First-principles data

r²SCAN run on W7C3 in P63, partner: Zn(0001) finished: r2SCAN work of adhesion to Zn(0001) = 2.77 J m-2, r2SCAN wetting ratio with Zn(0001) = 3.56, specific interfacial energy in contact with zinc (0001) using the r2SCAN functional = 1.21 J m-2
r²SCAN run on C₃Ta₇ in C2/m, partner: Zn(0001) finished: r2SCAN work of adhesion to Zn(0001) = 2.97 J m-2, r2SCAN wetting ratio with Zn(0001) = 3.81
r²SCAN run on Ti7C3 in R-3m, partner: Zn(0001) finished: r2SCAN work of adhesion to Zn(0001) = 2.47 J m-2, r2SCAN wetting ratio with Zn(0001) = 3.17
r²SCAN run on beta1-Ni₃Si, partner: Zn(0001) finished: r2SCAN work of adhesion to Zn(0001) = 2.28 J m-2
r²SCAN run on Hf2InB in P63/mmc, partner: Zn(0001) finished: r2SCAN work of adhesion to Zn(0001) = 2.60 J m-2, r2SCAN wetting ratio with Zn(0001) = 3.35